| Compound | Symmetry | Case | Theory | Result |
|---|---|---|---|---|
| BrLuO | #129 | conduction-band electrons | r2SCAN + SOC | thermopower at 900 K for a doping level of 1e+18 cm⁻³ -590 uV/K; thermopower at 900 K for a doping level of 1e+19 cm⁻³ -393 uV/K; thermopower at 900 K for a doping level of 1e+20 cm⁻³ -212 uV/K; thermopower at 900 K for a doping level of 1e+21 cm⁻³ -118 uV/K |
| S2SeSr6Te3 | #12 | evaluated at temperature T = 300 K | r2SCAN+rVV10 | cubic anharmonic force as a percentage of the harmonic force at classical thermal displacements 18; four-phonon percentage of the total scattering rate of heat-carrying phonons 8; percentage contribution of tunneling to thermal conductivity 5 |